compound & symmetry & system & functional & calculated widest DOS gap near the Fermi level E$_F$ [eV] & calculated energy gap between occupied and unoccupied states [eV] \\
\hline
Bi2Se3O10 & C2/c & - & r²SCAN+rVV10 & 4.144 & 4.144 \\
monoclinic SrGeN$_2$ & P2$_1$/c, No. 14 & neutral O interstitial, 32-site supercell & DFT-HSE06 & 3.769 & 3.769 \\